Simulation summary

r2SCAN meta-GGA gives zirconium cobalt germanide (ZrCoGe) in Pnma, #62 a lattice constant a of 6.543 Å, a lattice constant b of 3.923 Å, a lattice constant c of 7.173 Å, a density of 8.037 g/cm³, a mean distance to the nearest neighbour of 2.502 Å and a mean distance from Co to its 4 nearest neighbours of 2.420 Å.